Simulation summary

We ran r²SCAN on Cs₅F₁₀Nb₃O₁₀Ta₂ in Pc and found that its max. thickness-shear k² is 86.0 %, its largest transverse piezoelectric stress coefficient e31,f of a film clamped in plane is 8.91 C/m² and its maximum piezoelectric energy-harvesting FOM (e31,f)²/(ε_0ε_r) is 87.4 GPa.

We ran r²SCAN on Zn8(NH2)8ClF7 in P1 and found that its max. thickness-shear k² is 18.6 %, its largest transverse piezoelectric stress coefficient e31,f of a film clamped in plane is 0.31 C/m² and its maximum piezoelectric energy-harvesting FOM (e31,f)²/(ε_0ε_r) is 1.3 GPa.

When CaMg5Ta2O2N6 in Pc is calculated with GGA-PBEsol, the max. thickness-shear k² is 60.5 %, the largest transverse piezoelectric stress coefficient e31,f of a film clamped in plane is 7.08 C/m² and the maximum piezoelectric energy-harvesting FOM (e31,f)²/(ε_0ε_r) is 91.9 GPa.

We ran r²SCAN on HfLi₂MgNb₂O₁₈W₃ in P1 and found that its max. thickness-shear k² is 43.8 %, its largest transverse piezoelectric stress coefficient e31,f of a film clamped in plane is 3.73 C/m² and its maximum piezoelectric energy-harvesting FOM (e31,f)²/(ε_0ε_r) is 37.7 GPa.

When CuKMgS₄Si in Pc is calculated with r²SCAN, the max. thickness-shear k² is 28.5 % and the figure of merit for sensing in a substrate-clamped film is 10.6 GV/m.